Q: What does DFT (r2SCAN) give for the (1 1 0) facet of Ti3CN2 (I4/mmm)?
A: The surface energy per unit area is 1.59 J/m2.